First-principles data

r²SCAN gives monoclinic CuMnSi2 (P21, #4) a cell volume per atom of 11.5 Å^3/atom.
PBEsol gives tetragonal Ag2Y3La (P4/mmm, #123) (+2.4% uniaxial strain along [110]) a cell volume per atom of 26.5 Å^3/atom.
PBEsol gives Zr10CrW (P-1) (-0.8% biaxial strain in the (001) plane) a cell volume per atom of 20.4 Å^3/atom.
r²SCAN predicts that Ga4SnSb2Te (Cm) has a cell volume per atom of 29.6 Å^3/atom.
HSE06 gives K2NaGeOF5 (I4mm) a cell volume per atom of 14.3 Å^3/atom.
PBEsol gives tetragonal Mn4W (I4/m, #87) a cell volume per atom of 11.8 Å^3/atom.
HSE06 predicts that Cd3Hg3Se2Te4 (Cm) has a cell volume per atom of 33.2 Å^3/atom.
PBEsol predicts that Cu2CdSnSe3Te (Amm2) has a cell volume per atom of 25.4 Å^3/atom.